CNSc2 (P4/mmm) by DFT (r2SCAN) (remark: doubtful: it includes the strain energy of another functional's geometry) => energy of mixing from ScN and ScC in the Fm-3m structure 40.9 meV/atom